DFT results

With r2SCAN-D4/SMD//B3LYP-D4, we obtain for aqueous-phase acidic hydrolysis of the silicon–nitrogen bond by H$_3$O⁺ in silicon nitride modeled as the Si(NH$_2$)$_2$(OH)-NHSiH$_3$ cluster (no further explicit waters, etchant at 1 mol/L, associative path) (remark: this method missed its lab check; the change with temperature is unreliable; probably overstates the barrier, as another protonated group would leave first; with so few waters the separated reactants lie too high, so the etchant seems too reactive; ωB97M-V's Si-N barriers are far below those from measured etch rates) a log10 k (Eyring, per bond, k in s⁻¹, 80 °C, 1 M etchant) of -3.9 and a log10 k (Eyring, per bond, k in s⁻¹, 160 °C, 1 M etchant) of -0.8.

Calculations on La on Hf's site in a stack of amorphous HfO2 between Pt(111) electrodes (2.6 Å from the electrode's outer plane at interface 1, at a site bonded to 6 O, 9.9×10¹³ per cm²) with HSE06 (remark: one site in one model; includes another atom's leaving its site; includes a wider rearrangement of the stack; run without spin; a hybrid's energy for a metal is a doubtful reference; not checked against measurements) yield a formation energy at the electrode Fermi level, referenced to dhcp La and hcp Hf of 1.46 eV.

With harmonic transition-state theory on optB88-vdW//rev-vdW-DF2, we obtain for the reaction Ru(CH3NC(CH3)NCH2)(Me-amd)(CO)2* → Ru(Me-amd)(CO)2* + CH3NC(CH3)NCH2* on Ru/Si-terminated CsCl-type RuSi(110) (Me-amd: N,N'-dimethylacetamidinate) (remark: the same calculation in rev-vdW-DF2 missed its lab check on barriers) a log10 of the forward rate constant in s⁻¹ at 200 °C of 3.7, a log10 of the forward rate constant in s⁻¹ at 300 °C of 5.5, a log10 of the forward rate constant in s⁻¹ at 400 °C of 6.8 and a log10 of the reverse rate constant in s⁻¹ at 300 °C, per site at unit coverages of -2.2.

Calculations on the reaction SiCl2I2* → SiCl2I* + I* on Si-terminated IrSi(011) (axes b < a < c) with harmonic transition-state theory on RPBE//rev-vdW-DF2 (remark: DFT didn't follow the whole path; the reactant is unbound in this method, so this means little) yield a log10 of the forward rate constant in s⁻¹ at 200 °C of 10.6, a log10 of the forward rate constant in s⁻¹ at 300 °C of 10.9 and a log10 of the forward rate constant in s⁻¹ at 400 °C of 11.2.

Calculations on Pd on In's site in bixbyite In2O3 (Ia-3) (S6-symmetric In site, charge +1, no free-carrier scattering, 1e20 defects/cm³) with r2SCAN + T-matrix and Boltzmann transport (remark: this method missed its lab check on dopants that give free carriers; the defect's scattering is probably a little low) yield a lattice thermal conductivity at 300 K with defect scattering from force-constant changes only of 12.8 W/m·K.

Calculations on an As vacancy defect in GaAs (charge +2, spin 1/2, about C3v symmetry, nucleus: As with 4 Ga at 2.45 to 2.46 Å, 6.03 Å from the atom with the most spin, mean of 6 alike) with DD-PBE0 on HSE06 geometries (remark: this charge is never the stable one; the isotropic part lacks core polarization) yield an A$_{iso}$(⁷⁵As) of 17.0 MHz and an axial hyperfine interaction parameter b for ⁷⁵As (where A∥ = a + 2b) of 1.29 MHz.

Calculations on a free pair of neutral potassium and iodine atoms (different orbitals for different spins, lowest state found) with scalar-relativistic r2SCAN yield an expectation value of S² at a separation of 0.6 Å of 2.01, an expectation value of S² at a separation of 0.7 Å of 2.01, an expectation value of S² at a separation of 0.8 Å of 2.01, an expectation value of S² at a separation of 0.9 Å of 2.00, an expectation value of S² at a separation of 1 Å of 2.00 and an expectation value of S² at a separation of 1.1 Å of 2.01.

With LDA, we obtain for Cr-doped polar orthorhombic Hf$_{0.5}$Zr$_{0.5}$O$_2$ (Pca2₁) with Cr on 6.25% of cation sites and charge-compensating vacancies on 1.56% of O sites (stress-free, one Hf$_{15}$Zr$_{15}$Cr$_2$O$_{63}$ SQS, most favourable unconstrained ferroelectric reversal path identified in a cell of 32 f.u.) (remark: not checked against measurements; the saddle is unconfirmed) a polarization switching barrier of 36.4 meV per formula unit.

Calculations on the reaction Al(C2H5)2(Cp)* → Al(C2H5)2* + (Cp)* on Al/Co-terminated CoAl(110) with optB88-vdW//rev-vdW-DF2 (remark: the same calculation in rev-vdW-DF2 missed its lab check; the program warned about an electronic state; no saddle was found on the path) yield a maximum energy along the proposed reaction path, relative to the adsorbed reactant of 0.40 eV and a top of the proposed energy profile, with the gas-phase reactant as the zero of energy of -2.40 eV.

With PBE0-D3(BJ)//ωB97X-D3(BJ), we obtain for the gas-phase dissociative ionization e⁻ + AuCl(CNMe) → Au(CNMe)⁺ + Cl + 2 e⁻ (CNMe: methyl isocyanide) (remark: not checked against measurements) a thermochemical threshold at 0 K of 11.13 eV.

With HSE06, we obtain for a N interstitial in monoclinic ZrO$_2$ (in the energetically most favorable arrangement on its migration route) (remark: not checked against measurements) a lowest principal value of the force dipole tensor at defect charge q = +3, Fermi level at the top of the valence band (positive when it dilates the crystal) of 5.9 eV, an intermediate principal value of the force dipole tensor (elastic dipole, positive for dilation of the crystal) in the +3 charge state, E$_F$ at the valence band top of 14.5 eV and a largest principal value of the elastic dipole tensor in charge state +3 with the Fermi level at the VBM (positive for lattice expansion) of 16.9 eV.

Calculations on NH$_2$NH* → NH$_2$* + NH* on N/Ti-terminated TiN(100) with r2SCAN+rVV10//rev-vdW-DF2 (remark: the same calculation in rev-vdW-DF2 missed its lab check) yield a forward activation barrier from the adsorbed reactant of 0.86 eV.

With rev-vdW-DF2, we obtain for an ordered monolayer of the alcohol C12H26O (R-OH → RO* + ½ H2, R = dodecyl) on unmodified molybdenum (110) (molecules packed at 3.58 per nm², 1 to a cell) (remark: this kind of calculation missed its lab check; such changes were mostly too negative) a work function shift ΔΦ on coating of -1.65 eV.

Calculations on lithium- and hafnium-codoped wurtzite AlN, with 12.5% and 25% of cation sites occupied, respectively (fully relaxed, single Al$_{30}$Hf$_{12}$Li$_6$N$_{48}$ SQS) with r2SCAN+rVV10 yield a longitudinal wave velocity along the c axis at constant electric displacement of 6.52 km/s.

With RPBE//rev-vdW-DF2, we obtain for *Mo(NH)Br$_2$ → *Mo(HBr)NBr on β-Mo$_2$N(001) (Mo/N termination) (remark: this method puts whole depositions too far uphill) an energy of reaction with all species adsorbed separately of 1.54 eV.

Calculations on zinc substituted for one silicon atom 4.2 Å beneath the silicon-terminated (011) surface of RhSi with the MnP-type structure (b < a < c setting) with BEEF-vdW on rescaled rev-vdW-DF2 geometries (remark: the same calculation in rev-vdW-DF2 missed its lab check on pure metals) yield a ΔE$_{sub}$ (Zn from Zn(s), Si to Si(s)) of 1.43 eV.

With r²SCAN, we obtain for a Mo-on-Al substitution in CuAl$_2$ (I4/mcm) (remark: not checked against measurements) a ΔE$_f$ relative to the most stable Mo site (Cu-rich limit set by E$_f$ = 0 for a native defect) of 0.00 eV, a ΔE$_f$ relative to the most stable Mo site (Al-rich limit set by E$_f$ = 0 for a native defect) of 0.19 eV and a formation energy relative to the most stable Mo site, at the midpoint of the chemical potential range of 0.00 eV.

With PBEsol ΔSCF on r2SCAN+rVV10 geometries, we obtain for an N atom (bonded to H and 2 C, and to Si of the surface) of intact adsorbed HNMe2 on clean CoSi$_2$(111) with the surface stacking sequence Si/Co/Si (surface coverage 0.91 nm⁻²) (remark: its lab check passed, but had no case like this) an E$_B$(N 1s) (E$_F$ = 0, calibrated to one experimental line) of 400.82 eV.

With r2SCAN ΔSCF, we obtain for an In vacancy defect complexed with a Ga-on-Zn antisite defect in InGaZnO$_4$ (P2/m) (Ga and Zn ordered in rows, charge -2, on the In site with 6 O at 2.15 to 2.21 Å, atom: O with 1 Ga at 1.82 Å and 2 In at 2.11 Å, 1.8 Å from the defect) (remark: such values missed their lab check) an O 1s core-level shift relative to the same site in the perfect crystal of -0.89 eV, an O 1s core-level binding energy shift relative to the average over O sites in the perfect crystal of -1.12 eV, an initial-state O 1s binding-energy shift with respect to the corresponding site in the pristine crystal of -1.13 eV and a final-state term of the O 1s CLS (referenced to the equivalent site in the defect-free bulk) of 0.24 eV.

Calculations on V_O near the m-HfO$_2$(001)/a-SiO$_2$ interface (2.5 Å into monoclinic HfO$_2$ from interface 1, site bonded to 4 Hf) with HISS (remark: one site in one model; a metastable level in HSE06; the same calculation in HSE06 missed its lab check) yield an ε(+2/+1) − E$_{VBM}$ (monoclinic HfO$_2$) of 4.18 eV and an ε(+1/0) − E$_{VBM}$ (monoclinic HfO$_2$) of 4.08 eV.

Calculations on an isolated pair of neutral Na and K atoms (lowest electronic state found, relative to the separate atoms) with scalar-relativistic r2SCAN (remark: not checked against measurements) yield an energy relative to the separated atoms at R = 0.125 Å of 10547.5 eV, an energy relative to the separated atoms at R = 0.15 Å of 7728.8 eV, an energy relative to the separated atoms at R = 0.2 Å of 4489.4 eV, an energy relative to the separated atoms at R = 0.25 Å of 2818.3 eV, an energy relative to the separated atoms at R = 0.3 Å of 1893.5 eV and an energy relative to the separated atoms at R = 0.35 Å of 1349.8 eV.

Calculations on the reaction CH3CH2CH2C* → CH3CH2CHC* + H* on Al-terminated γ-TiAl(110) with harmonic transition-state theory on rev-vdW-DF2 (remark: this method missed its lab check on barriers) yield a log10 of the forward rate constant in s⁻¹ at 200 °C of 4.8, a log10 of the forward rate constant in s⁻¹ at 300 °C of 6.2, a log10 of the forward rate constant in s⁻¹ at 400 °C of 7.2 and a log10 of the reverse rate constant in s⁻¹ at 300 °C, per site at unit coverages of 4.9.

Calculations on the ligand transfer F* + Hhfac → hfac* + HF, which hands hfac to a top Al atom (originally bonded to 5 F) on amorphous AlF$_3$ (a-AlF$_3$) (cell area 1.39 nm²) with rev-vdW-DF2//r2SCAN+rVV10 (remark: not checked against measurements; one site of one small amorphous model; the product has a lower form) yield an overall reaction energy, separated reactants to separated products of 0.55 eV and an energy change on desorption of the gaseous product of 0.44 eV.

Calculations on the I-loss channel forming SiH⁻ in DEA to gaseous SiHI with CCSD(T)//ωB97X-D3(BJ) (remark: not checked against measurements) yield a thermochemical threshold at 0 K of 1.69 eV.